First-principles data

Calculations on a surface O atom (bonded to Si, and to W of the adsorbate; 0.1 Å above the adsorbate-free surface's top heavy atom) beside the adsorbed product of the step O-WF5* + H2O2 → O-WF4(OOH)* + HF (earlier: WF6 binds at O-H and loses F as HF) on (101)-oriented α-cristobalite SiO2 with a single-silanol surface concentration of 4.9 × 10¹⁴ cm⁻² (coverage 0.61 per nm²) with r²SCAN+rVV10 (remark: the product may have lower forms) yield a d(O–Si) of 1.64 Å and a r(O_surf–W_ads) of 1.84 Å.